First-principles data

Calculations on the reactant complex of the gas-phase abstraction Ti(N(CH3)2)2Cl2 + CH3 → Ti(CH3NCH2)(N(CH3)2)Cl2 + CH4 (doublet) with PW6B95-D3(BJ)//ωB97X-D3(BJ) (remark: not checked against measurements) yield a 298 K enthalpy referenced to the isolated reactants of -7.8 kJ mol⁻¹.
With r2SCAN molecular dynamics, we obtain for one impact of a neutral 25 eV Ar atom on α-quartz SiO2(0001) with 9.7 geminal silanols per nm², after 6.3 exchanges per nm² of OH for Cl (incident along the normal, on a line that passes 1.52 Å from Cl 0.7 Å above the top and 1.33 Å from O 2.2 Å below the top, slab at 0 K, depths below the host's highest atom, negative above it) (remark: one trajectory, not a mean) a kinetic energy (KE) of the bombarding particle after 1.2 fs of 25.01 eV, a kinetic energy (KE) of the bombarding particle after 7.1 fs of 24.95 eV, a kinetic energy (KE) of the bombarding particle after 13 fs of 24.41 eV, a kinetic energy (KE) of the bombarding particle after 19 fs of 21.99 eV, a kinetic energy (KE) of the bombarding particle after 25.2 fs of 17.69 eV and a kinetic energy (KE) of the bombarding particle after 32.1 fs of 15.95 eV.